Calculated properties

crystal	symmetry	theory	energy of formation [eV/atom]
Fe3Pt2Pd3Ni4	P2/m	PET-OMat-S (machine-learned potential)	-0.1
monoclinic ZrMoN2	C2/m, no. 12	PET-MAD-S 1.6 (machine-learned potential)	-1.1